DFT results

Crystal & Space group & Functional & Volume [Å³/atom] \\
\hline
BaSrZn2Sn2 & P-3m1, trigonal & r²SCAN & 29.9 \\